First-principles data

orthorhombic In4CoSr (space group Pmma); DFT-r2SCAN; absolute value of eQV_zz/h at the cobalt nucleus: 12.2 MHz; highest pure quadrupole resonance frequency of cobalt: 2.58 MHz
tetragonal Pu3NaCs4O12 (space group I4/m); r2SCAN+U; absolute value of eQV_zz/h at the sodium nucleus: 0.827 MHz; highest pure quadrupole resonance frequency of sodium: 0.414 MHz
tetragonal Co2ZrSiB (space group I4mm); DFT-r2SCAN; absolute value of eQV_zz/h at the cobalt nucleus: 8.55 MHz; highest pure quadrupole resonance frequency of cobalt: 1.67 MHz; Si-site Vzz: 0.93 ×10²¹ V/m²; Si-site field-gradient asymmetry parameter: 0.00; B-site Vzz: 0.43 ×10²¹ V/m²; B-site field-gradient asymmetry parameter: 0.00
La2NiRhBi4 (space group P-4m2); r2SCAN+rVV10; absolute value of eQV_zz/h at the nickel nucleus: 7.91 MHz; highest pure quadrupole resonance frequency of nickel: 3.95 MHz; Rh-site Vzz: 2.26 ×10²¹ V/m²; Rh-site field-gradient asymmetry parameter: 0.00
tetragonal AuCuLaSi2 (space group I-4m2); DFT-r2SCAN; absolute value of eQV_zz/h at the copper nucleus: 7.86 MHz; highest pure quadrupole resonance frequency of copper: 3.93 MHz; Si-site Vzz: 1.42 ×10²¹ V/m²; Si-site field-gradient asymmetry parameter: 0.79
orthorhombic TiLiK2P2 (space group Ibam); DFT-r2SCAN; absolute value of eQV_zz/h at the lithium nucleus: 0.120 MHz; highest pure quadrupole resonance frequency of lithium: 0.068 MHz; Ti-site Vzz: -4.41 ×10²¹ V/m²; Ti-site field-gradient asymmetry parameter: 0.73; absolute value of eQV_zz/h at the titanium nucleus: 26.3 MHz; highest pure quadrupole resonance frequency of titanium: 5.32 MHz
hexagonal Ce3B2O6Cl3 (space group P6_3/m); r2SCAN+U; absolute value of eQV_zz/h at the oxygen nucleus: 2.95 MHz; highest pure quadrupole resonance frequency of oxygen: 0.784 MHz; Cl-site Vzz: -5.49 ×10²¹ V/m²; Cl-site field-gradient asymmetry parameter: 0.30; absolute value of eQV_zz/h at the chlorine nucleus: 10.9 MHz; highest pure quadrupole resonance frequency of chlorine: 5.50 MHz
trigonal Bi2Hf4SbAs (space group P-3m1); DFT-r2SCAN; absolute value of eQV_zz/h at the antimony nucleus: 37.9 MHz; highest pure quadrupole resonance frequency of antimony: 11.4 MHz; As-site Vzz: 0.20 ×10²¹ V/m²; As-site field-gradient asymmetry parameter: 0.00; absolute value of eQV_zz/h at the arsenic nucleus: 1.49 MHz; highest pure quadrupole resonance frequency of arsenic: 0.743 MHz
monoclinic Au4Pd2Hf (space group C2/m); DFT-r2SCAN; absolute value of eQV_zz/h at the palladium nucleus: 90.5 MHz; highest pure quadrupole resonance frequency of palladium: 27.0 MHz
hexagonal Ni3Rb2S4 (space group P6_3/mmc); DFT-r2SCAN; absolute value of eQV_zz/h at the nickel nucleus: 45.2 MHz; highest pure quadrupole resonance frequency of nickel: 23.5 MHz
rhombohedral PrRbS2 (space group R-3m); r2SCAN+rVV10; absolute value of eQV_zz/h at the sulfur nucleus: 0.139 MHz; highest pure quadrupole resonance frequency of sulfur: 0.069 MHz
orthorhombic InCuBa (space group Pnma); DFT-r2SCAN; absolute value of eQV_zz/h at the copper nucleus: 26.8 MHz; highest pure quadrupole resonance frequency of copper: 13.6 MHz; In-site Vzz: -11.2 ×10²¹ V/m²; In-site field-gradient asymmetry parameter: 0.38; absolute value of eQV_zz/h at the indium nucleus: 210 MHz; highest pure quadrupole resonance frequency of indium: 34.5 MHz
monoclinic CrN2Se2 (space group C2/m); r2SCAN+rVV10; absolute value of eQV_zz/h at the nitrogen nucleus: 5.68 MHz; highest pure quadrupole resonance frequency of nitrogen: 4.27 MHz; Se-site Vzz: -17.8 ×10²¹ V/m²; Se-site field-gradient asymmetry parameter: 0.20
orthorhombic NiI2F2 (space group Cmmm); r2SCAN+U+rVV10; absolute value of eQV_zz/h at the iodine nucleus: 1162 MHz; highest pure quadrupole resonance frequency of iodine: 348 MHz; F-site Vzz: 14.0 ×10²¹ V/m²; F-site field-gradient asymmetry parameter: 0.02
Sr2Pd6GaSi (space group C2/m); DFT-r2SCAN; absolute value of eQV_zz/h at the gallium nucleus: 56.9 MHz; highest pure quadrupole resonance frequency of gallium: 28.7 MHz; Si-site Vzz: -4.78 ×10²¹ V/m²; Si-site field-gradient asymmetry parameter: 0.01
ScSbTe (space group I4/mmm); r2SCAN+rVV10; absolute value of eQV_zz/h at the antimony nucleus: 430 MHz; highest pure quadrupole resonance frequency of antimony: 129 MHz; Te-site Vzz: -4.13 ×10²¹ V/m²; Te-site field-gradient asymmetry parameter: 0.00
triclinic C7H8CuIN2O2 (space group P-1); r2SCAN+rVV10; absolute value of eQV_zz/h at the iodine nucleus: 437 MHz; highest pure quadrupole resonance frequency of iodine: 126 MHz
hexagonal Ni6MgSi6 (space group P6/mmm); DFT-r2SCAN; absolute value of eQV_zz/h at the nickel nucleus: 17.7 MHz; highest pure quadrupole resonance frequency of nickel: 8.90 MHz
orthorhombic CuY3O (space group Cmcm); DFT-r2SCAN; absolute value of eQV_zz/h at the oxygen nucleus: 0.368 MHz; highest pure quadrupole resonance frequency of oxygen: 0.102 MHz
tetragonal GaCo2V2Sb (space group I-42d); DFT-r2SCAN; absolute value of eQV_zz/h at the cobalt nucleus: 24.5 MHz; highest pure quadrupole resonance frequency of cobalt: 4.80 MHz; Ga-site Vzz: -1.54 ×10²¹ V/m²; Ga-site field-gradient asymmetry parameter: 0.00; absolute value of eQV_zz/h at the gallium nucleus: 6.36 MHz; highest pure quadrupole resonance frequency of gallium: 3.18 MHz
orthorhombic AlCu (space group Pmma); DFT-r2SCAN; absolute value of eQV_zz/h at the aluminum nucleus: 1.47 MHz; highest pure quadrupole resonance frequency of aluminum: 0.409 MHz
tetragonal NpUSbN2 (space group I4mm); DFT-r2SCAN; absolute value of eQV_zz/h at the nitrogen nucleus: 0.189 MHz; highest pure quadrupole resonance frequency of nitrogen: 0.152 MHz
monoclinic Ga2RuSc8 (space group C2/m); DFT-r2SCAN; absolute value of eQV_zz/h at the gallium nucleus: 11.1 MHz; highest pure quadrupole resonance frequency of gallium: 6.10 MHz
monoclinic Ga3Sr2Ba2 (space group C2/m); DFT-r2SCAN; absolute value of eQV_zz/h at the strontium nucleus: 14.5 MHz; highest pure quadrupole resonance frequency of strontium: 2.28 MHz
double perovskite IrMgGd2O6; DFT-r2SCAN; absolute value of eQV_zz/h at the magnesium nucleus: 3.60 MHz; highest pure quadrupole resonance frequency of magnesium: 1.05 MHz
tetragonal ZnPt2Mg (space group P4/mmm); DFT-r2SCAN; absolute value of eQV_zz/h at the zinc nucleus: 6.75 MHz; highest pure quadrupole resonance frequency of zinc: 2.02 MHz
MnSbSe2Cl (space group C2/m); r2SCAN+rVV10; absolute value of eQV_zz/h at the chlorine nucleus: 12.0 MHz; highest pure quadrupole resonance frequency of chlorine: 6.56 MHz
CrPt5Sb (space group P4/mmm); DFT-r2SCAN; absolute value of eQV_zz/h at the antimony nucleus: 57.0 MHz; highest pure quadrupole resonance frequency of antimony: 17.1 MHz
orthorhombic RuOF2 (space group Immm); r2SCAN+rVV10; absolute value of eQV_zz/h at the oxygen nucleus: 1.81 MHz; highest pure quadrupole resonance frequency of oxygen: 0.544 MHz; F-site Vzz: -13.5 ×10²¹ V/m²; F-site field-gradient asymmetry parameter: 0.78
monoclinic TiMnRbCl6 (space group C2/c); r2SCAN+U+rVV10; absolute value of eQV_zz/h at the manganese nucleus: 3.91 MHz; highest pure quadrupole resonance frequency of manganese: 1.10 MHz; Ti-site Vzz: 9.00 ×10²¹ V/m²; Ti-site field-gradient asymmetry parameter: 0.25; absolute value of eQV_zz/h at the titanium nucleus: 53.7 MHz; highest pure quadrupole resonance frequency of titanium: 11.4 MHz
trigonal Pu2KI6 (space group P-31m); r2SCAN+U; absolute value of eQV_zz/h at the iodine nucleus: 217 MHz; highest pure quadrupole resonance frequency of iodine: 64.8 MHz
KH2PO3S (space group Cm); DFT-r2SCAN; absolute value of eQV_zz/h at the hydrogen nucleus: 0.153 MHz; highest pure quadrupole resonance frequency of hydrogen: 0.119 MHz; P-site Vzz: -3.60 ×10²¹ V/m²; P-site field-gradient asymmetry parameter: 0.48; S-site Vzz: 17.9 ×10²¹ V/m²; S-site field-gradient asymmetry parameter: 0.04